According to DFT-LDA, a sheet of 4Hb-TaSe2 [P63/mmc] (4 layers) (remark: doubtful) has an E_vac − EF of 5.77 eV.